Calculated properties

With HSE06, we obtain for HgP2 [P-3m1, trigonal] a calculated E_gap of 0.2 eV.
With HSE06, we obtain for TlCdF3 fluoroperovskite [Pm-3m, cubic] a calculated E_gap of 5.5 eV.